Simulation summary

non-crystalline CaMgSi2O6, reaction Mg-O + NH3 → Mg-NH2 + H-O of one molecule with one Mg-O bond, site picked for a low product: 1.97 Å bond, attacked Mg coordinated by 4 O, leaving O coordinated by 1 Si and 2 Mg at 112°, 125° to the bond
functional: PBE0-D3(BJ) on r2SCAN+rVV10 geometries
remark: barely checked against measurements; a learned potential made the glass; other bonds change too; probably about 0.2 eV too low, to judge by coupled cluster on molecules; the search is unsure in glasses with a metal; the attacked bond doesn't fully break
energy of the activated complex relative to the free gas and the bare glass: 1.01 eV